Computed values

triclinic SbI$_3$Cl$_8$ (space group P-1), +0.5% [100] uniaxial strain by PBE+D3(BJ) (remark: without LO-TO splitting) → highest-frequency Γ mode without LO–TO splitting 341 1/cm
sillimanite (Al$_2$SiO$_5$), ε$_{biax}$ = +1.6% in the (100) plane, all other strains zero by r²SCAN → directional harmonic mean hole mass ⟨1/m$_h$*⟩⁻¹ 2.456 m_e, strain energy E$_s$ 6.907 meV per atom, mean in-plane normal stress in the tension-positive convention 6.911 GPa
tetragonal Bi$_2$O$_2$Se (space group I4/mmm), ε = +1.5% along [001], all other strain components zero by GGA-PBE → strain energy E$_s$ 1.199 meV per atom, applied uniaxial stress (σ > 0 for tension) 1.680 GPa
Hf3TaC4 (space group R-3m) by PET-OMat-S (machine-learned potential) → K$_0$ 249 GPa
WC-type MoN (space group P-6m2), +1.6% biaxial strain in the (0001) plane by PET-MAD-S 1.6 (machine-learned potential) → frequency of the lowest Γ-point optical mode (negative values denote imaginary frequencies) 309.3 1/cm
tetragonal Ga$_4$PBiSb$_2$ (space group I-4) by PET-OMat-S (machine-learned potential) → V/N 28.3 A^3/atom
monoclinic ordered Si$_{0.5}$Ge$_{0.5}$ (space group Cm), under 3 GPa by HSEsol → calculated direct gap E$_g$,dir 0.917 eV
cubic BiRh$_2$ (space group Fm-3m) by vdW-DF-cx → elastic stiffness c44 29.33 GPa, Poisson's ratio (Voigt–Reuss–Hill average) 0.402, longitudinal sound speed in the polycrystalline material 3.888 km s⁻¹, transverse sound velocity v$_t$ of the polycrystalline aggregate 1.573 km s⁻¹, Debye temperature from elastic constants 195.7 K
CuGaSeTe (space group Cm) by PBE+SOC (remark: doubtful: it includes the strain energy of another functional's geometry) → ΔH$_f$ -0.08 eV per atom
orthorhombic SnZnPAs (space group Pmm2), +1% [010] uniaxial strain by PET-OMat-S (machine-learned potential) (remark: without LO-TO splitting) → highest-frequency Γ mode without LO–TO splitting 299 1/cm
cubic Ca$_2$KRbF$_6$ (space group Fm-3m) by GGA-PBE (remark: doubtful) → directional harmonic mean hole mass ⟨1/m$_h$*⟩⁻¹ 3.751 m_e
hexagonal VHfN$_2$ (space group P-6m2) by optB88-vdW → Debye temperature from elastic constants 569.7 K